When tetragonal Zr5AsSe4 in No. 139 is calculated with r²SCAN+rVV10, the E_form is -1.32 eV per atom.
When triclinic PbBi4Ge5O18 in No. 1 is calculated with r²SCANh, the E_form is -1.52 eV per atom.
We ran optB88-vdW on Al2Te2Se in Cmc21 and found that its E_form is -0.61 eV per atom.
We ran r²SCAN on tetragonal Pd2GaO6 in No. 136 and found that its E_form is -0.80 eV per atom.
When BaPt in P63/mmc is calculated with r²SCAN+rVV10, the E_form is -0.85 eV per atom.
When YIrCuIn in F-43m is calculated with r²SCAN, the E_form is -0.43 eV per atom.
We ran r²SCAN+rVV10 on WCoB in Pnma and found that its E_form is -0.39 eV per atom.
When orthorhombic TlSrBr2Cl in No. 63 is calculated with r²SCAN+rVV10, the E_form is -1.96 eV per atom.
When monoclinic Nb11RuSi24 in No. 5 is calculated with r²SCAN, the E_form is -0.40 eV per atom.
When Ruddlesden-Popper Sr3Fe2O6 in I4/mmm is calculated with r²SCAN+U, the E_form is -2.55 eV per atom. Measurements on it find a formation enthalpy of -684.6 kcal/mol, or -2.699 eV/atom (298 K).
We ran rev-vdW-DF2 on TiNb6MoO20 in Pm and found that its E_form is -2.70 eV per atom.
When rhombohedral Au in No. 148 is calculated with r²SCAN+rVV10, the E_form is 0.06 eV per atom.
We ran r²SCAN on hexagonal Ni6BP2 in No. 174 and found that its E_form is -0.42 eV per atom.
We ran r²SCAN on cubic ScVOs2 in No. 225 and found that its E_form is -0.41 eV per atom.
We ran r²SCAN+rVV10 on rhombohedral V6WSe10S4 in No. 146 and found that its E_form is -0.86 eV per atom.
We ran r²SCAN on monoclinic SrY4Si3O13 in No. 11 and found that its E_form is -3.56 eV per atom.
When monoclinic RbAgZrSeS2 in No. 11 is calculated with r²SCAN, the E_form is -1.37 eV per atom.
When rhombohedral Pt4Si7 in No. 166 is calculated with r²SCAN, the E_form is -0.48 eV per atom.
We ran r²SCAN+rVV10 on tetragonal TlNd4Te3 in No. 139 and found that its E_form is -1.46 eV per atom.
When triclinic Ba12Lu23AuO48 in No. 1 is calculated with r²SCAN, the E_form is -3.42 eV per atom.
When ScTaGe in P-62m is calculated with r²SCAN, the E_form is -0.51 eV per atom.
When tetragonal BaAu2O2 in No. 141 is calculated with r²SCAN, the E_form is -1.27 eV per atom.
We ran r²SCAN on rhombohedral La4PdCu2Si3HCl in No. 160 and found that its E_form is -0.98 eV per atom.
When orthorhombic Mn5GeSi2 in No. 63 is calculated with r²SCAN, the E_form is -0.31 eV per atom.